Simulation summary

InGaZnO4 in the amorphous phase, O atom (bonded to 1 In, 2 Ga and 1 Zn; 2.61 Å from the defect) at an O vacancy holding one H (charge -1; as H on metal; the missing O was bonded to 3 In and 1 Zn; nearest metals Zn at 1.7 Å, In at 2.0 Å, In at 2.3 Å, In at 2.3 Å and Zn at 3.0 Å) by HSE06 on r²SCAN geometries (remark: such values missed their lab check; a learned potential made the glass; it may ionize in a larger cell; metals trap two of the electrons, and in HSE06 such forms are almost never as stable as charge +1) -> ¹⁷O quadrupole coupling constant (C_Q) 0.99 MHz
amorphous InZnO_x (In/Zn = 1/3), O atom (bonded to 1 In and 3 Zn; 3.54 Å from the defect) at an O vacancy holding one H (charge +1; as H on metal; the missing O was bonded to 2 In and 2 Zn; nearest metals Zn at 1.8 Å, Zn at 2.3 Å, In at 2.5 Å, In at 2.6 Å and Zn at 2.8 Å) by r²SCAN (remark: such values missed their lab check; a learned potential made the glass) -> ¹⁷O quadrupole coupling constant (C_Q) -2.49 MHz, quadrupolar asymmetry parameter η_Q 0.23
diamond cubic elemental silicon in Fd-3m, substitutional Sn neighboring substitutional Pt (Sn_Si–Pt_Si), net spin 0 μB at charge 0 and 1 μB at charge -1 by DD-r²SCAN (remark: the spin is unsure; such values missed their lab check) -> vertical photoluminescence energy for electron capture at charge 0 0.09 eV, vertical photoionisation energy for electron release from charge state -1 0.32 eV, vertical PL energy, valence band hole captured by the defect at q = -1 0.83 eV, vertical optical ionization energy, hole to the valence band, initial charge state 0 1.05 eV
Ru(0001)/β-Si3N4(0001) CSL heterointerface containing Co, substituting for Ru 1.1 Å from the interface plane, one solute atom per 1.58 nm², matched at 25:3 surface cells, rotated by 30°, Si3N4 strained by 2.6% and 2.6% by r²SCAN (remark: not checked against measurements; an idealized interface, with no sites tried inside the Si3N4) -> ΔE_seg (bulk Ru substitutional reference, negative = exothermic segregation) -0.44 eV
CH3Br on N/Ti-terminated TiN(100) by RPBE//rev-vdW-DF2 (remark: the same calculation in rev-vdW-DF2 missed its lab check) -> chemisorption or physisorption energy (negative if bound) 0.11 eV, ΔE_f (vs. CH4(g), HBr(g), H2(g)) 0.95 eV
(101) surface of α-cristobalite SiO2 with 4.9 Q³ silanols/nm², band of the O-H stretch of weakly hydrogen-bonded OH bonded to Si (one mode per cell) at the reacting site after the step O-HfCl3* + N2H4 → O-HfCl2(NHNH2)* + HCl (earlier: HfCl4 binds at O-H and loses Cl as HCl), 1.6 nm² cell by GGA-PBEsol (remark: the product may have lower forms) -> ⟨d⟩ of the stretching bonds 0.978 Å
Ru(0001), with a quarter layer of O in hcp hollows (2×2), Si atom (bonded to 3 Cl and Si) of intact adsorbed Si2Cl6, coverage 0.99 per nm² by RPBE ΔSCF on r²SCAN+rVV10 geometries (remark: not checked against measurements; at best metastable, as a reacted form is lower) -> vacuum-referenced Si 2p3/2 binding-energy shift (work function of the adsorbate-free surface added) vs. gas-phase Si2Cl6 (Si bonded to 3 Cl and Si) -2.41 eV
antipolar orthorhombic (Pbca) Hf0.5Zr0.5O2 with Al on 6.25% of the cation sites and compensating vacancies on 1.56% of the O sites, clamped to the polar phase's (111) plane at +2% biaxial strain, in its own lowest orientation, one quasi-random Hf15Zr15Al2O63 cell by LDA (remark: not checked against measurements) -> theoretical band gap E_g (counting any defect levels) 3.77 eV
gas-phase ion-pair formation e⁻ + nacnac → CH3NC(CH3)CHC(CH3)N⁺ (rearranged) + CH3⁻ + e⁻, parent molecule: the neutral radical of the N,N'-dimethyl-2,4-pentanediiminato ligand by PBE0-D3(BJ)//ωB97X-D3(BJ) (remark: not checked against measurements) -> thermochemical threshold at 0 K 8.44 eV
surface reaction CH2CH(CH)O* + O* ⟶ CH2CH(C)O* + OH* on the Rh(211) slab by rev-vdW-DF2 (remark: not checked against measurements) -> reaction energy for separately adsorbed reactants and products -0.56 eV
elementary step CH3C(N)NC(CH2)CH2O* + * → CH3C(N)NC(CH2)CHO* + H* on Cu(111) by rev-vdW-DF2 -> d_TS(C-H), breaking bond 1.56 Å, absolute value of the transition-state imaginary frequency, frozen slab 893 cm-1, net QTAIM charge on the adsorbate in the transition state -1.30 e, ZPE correction to the forward barrier -0.21 eV
one Y atom on free-standing monolayer 1H-WS2 with a vacancy of one W and three of its S neighbours (cut from the upper face) by RPBE on r²SCAN+rVV10 geometries (remark: not checked against measurements; leaving the opening costs more) -> top-to-bottom penetration barrier (E_b) from the as-landed adsorbed state 0.66 eV, through-layer migration barrier for an atom landing on the lower face, relative to its landing site 0.30 eV, permeation barrier across the sheet, referenced to the lowest-energy site 0.83 eV
4H-carborundum, Ar in an interstitial position (Ar_i) by DD-RSH-CAM (remark: the carriers may be the host's own; a lower state may be missing; this method missed its lab check) -> highest stable charge state 2 e, lowest stable defect charge state 0.00 e
the reaction Ta(C2H4)(CH3)3Cl* → Ta(CH3)3Cl* + C2H4* on Al-terminated Al3Ta(110) by r²SCAN+rVV10//rev-vdW-DF2 (remark: this method puts whole depositions too far uphill) -> reaction energy for separately adsorbed reactants and products -0.39 eV
amorphous Ta2O5 with 4.7 OH/nm², reaction MoCl5 → MoCl4* + Cl* at a full inhibitor layer of (dimethylamino)trimethylsilane (bound by SiMe3(NMe2) + H* → SiC3H9* + C2H7N; 3.9 per nm²), less one molecule per cell,, 1.27 nm² cell, gas at 10 Pa by transition-state theory on HSE06-D3(BJ)//r²SCAN+rVV10 (remark: not checked against measurements; a higher saddle may lie on the way; an unconfirmed saddle; one patch of a glass that a learned potential made; the slab has a lower form; with estimated vibrations) -> Arrhenius activation energy for reaction from the adsorbed state (400 °C) 0.69 eV, log10 of the first-order rate constant for reaction of the adsorbed species, in s⁻¹, at 400 °C 7.7, log10 of the site-normalised forward rate (s⁻¹) at 400 °C, reverse step neglected -0.8
LiTl in Pm-3m by RPBE -> length of lattice vector a 3.558 Å; vs lab value: a = 3.42 Å (CsCl type)
gas-phase reaction AlH2(iPr-amd) → AlH2(CH3) + CH3CH(CH3)NCNCH(CH3)CH3, iPr-amd: N,N'-diisopropylacetamidinate by RPBE//PBE0-D3(BJ) (remark: the same calculation in ωB97M-V missed its lab check on main-group barriers; a bond opens before this saddle, over an unknown barrier) -> activation enthalpy ΔH‡ at 298 K, one step 210.1 kJ mol⁻¹
the gas-phase dissociation WOBr3⁻ → WOBr2 + Br⁻ by ωB97M-V//ωB97X-D3(BJ) (remark: not checked against measurements; a ground state's spin is unsure) -> energy of dissociation at 0 K 2.52 eV
amorphous TiO2 with 4.1 OH/nm², reaction O-[C4H12NSi]* + Ru(EtCp)2 → O-Ru(EtCp)* + [C4H12NSi]EtCp* (Ru(EtCp)2 = bis(ethylcyclopentadienyl)ruthenium) at a full inhibitor layer of bis(dimethylamino)dimethylsilane (bound by SiMe2(NMe2)2 + H* → SiC4H12N* + C2H7N; 2.0 per nm²), 1.46 nm² cell, gas at 10 Pa by transition-state theory on r²SCAN+rVV10 (remark: not checked against measurements; one patch of a glass that a learned potential made; the product can fall back, so it assumes a further step that takes 1 s; with estimated vibrations) -> log₁₀ of the net reaction rate per surface site (s⁻¹) at 150 °C, side reactions ignored -35.7, log₁₀ of the net reaction rate per surface site (s⁻¹) at 250 °C, side reactions ignored -31.7, log₁₀ of the net reaction rate per surface site (s⁻¹) at 350 °C, side reactions ignored -28.9
Ni monomer on monolayer WSe2, unreacted with the surface by r²SCAN+rVV10 (remark: this method missed its lab check) -> binding energy relative to the free atom (positive = bound) 2.59 eV
Al on Ta's site in amorphous Ru37Ta37N26, mean over sites by r²SCAN (remark: a learned potential made the glass) -> Q_B(Al) 2.21 e, V_Bader(Al) 5.1 Å3, magnetic moment of Al 0.0 Bohr magnetons, nearest-neighbour distance from Al 1.96 Å
CH2CHI/Pt(111) by detailed balance with unit sticking on RPBE//rev-vdW-DF2 (remark: the same calculation in rev-vdW-DF2 missed its lab check on binding energies) -> log10(k_des/s⁻¹) at 200 °C 9.3, log10(k_des/s⁻¹) at 300 °C 10.8, log10(k_des/s⁻¹) at 400 °C 11.8
formation of the Cl⁺ fragment ion from gaseous MoOCl(NH2)⁺ by neutral loss of MoO(NH2) by ωB97M-V//ωB97X-D3(BJ) (remark: not checked against measurements) -> energy of dissociation at 0 K 9.28 eV
hydroxylated w-ZnO(0001) with a bridging OH coverage of 5.6 nm⁻², surface Zn atom (bonded to 5 O; 1.1 Å below the adsorbate-free surface's top heavy atom; one of 2 alike) beside intact adsorbed aniline, coverage 0.92 per nm² by r²SCAN ΔSCF on r²SCAN+rVV10 geometries (remark: the slab has an unscreened polarization field; the slab's own field lowers the top's lines by roughly 0.2 eV against the substrate's; its calibration, in a metal, may not carry over; a bond of the surface opens) -> Zn 2p3/2 XPS binding energy referred to the vacuum level of the surface before adsorption and calibrated to a single measured peak 1024.04 eV